First-principles data

Within vdW-DF-C09, intermetallic Mo3Co (space group Pm-3n) is found to have a DOS within ~0.2 eV of E_F of 1.252 states/eV per atom, a spin polarization near E_F of -19.93 % and a largest local spin magnetic moment μ_spin of 0.754 μ_B.
Within PBE+D3, a 2D form of ordered In0.5Ga0.5Se is found to have an average in-plane Young's modulus of the sheet of 55.64 N/m.
Within PBE+D3, AgGaO2 (space group P3m1) (remark: doubtful) is found to have a DOS within ~0.2 eV of E_F of 0.153 states/eV per atom.
Within MACE-MPA-0 (machine-learned potential), InAuCuSn (space group P3m1) is found to have an E_f of -0.1 eV atom⁻¹.